Compound & Space group & Method & Density of states N(E) averaged over approximately E$_F$ ± 0.4 eV [states/eV per atom] \\
\hline
cubic LaYGaAl & F-43m, No. 216 & r2SCAN+SOC & 0.426 \\